Simulation summary

Q: What does r2SCAN give for a Zn atom (neighbours O at 1.87, 1.93 and 2.15 Å; H at 1.76 Å; nearest metal Zn at 2.58 Å; 1.76 Å from the defect) at an O vacancy holding one H (charge -1; as H on metal; the missing O was bonded to 4 Zn; nearest metals Zn at 1.9 Å, Zn at 1.9 Å, Zn at 2.0 Å, Zn at 2.5 Å and In at 3.0 Å) in amorphous indium zinc oxide with an atomic In:Zn ratio of 1:5 (remark: not checked against measurements; a learned potential made the glass; it may ionize in a larger cell; metals trap two of the electrons, and in HSE06 such forms are almost never as stable as charge +1; without the cell's charged background, about 0.2 eV higher per unit of positive charge; with the core hole its sign may differ)?
A: The initial-state Zn 1s core-level binding energy shift relative to the Zn average in the defect-free film is 0.77 eV and the Zn 1s binding energy shift in the initial-state approximation, relative to the same atom without the defect is 0.72 eV.